Computed values

vdW-DF2 run on ordered Cd₀.₅Hg₀.₅Se [R3m] finished: V/N = 33 Å³ per atom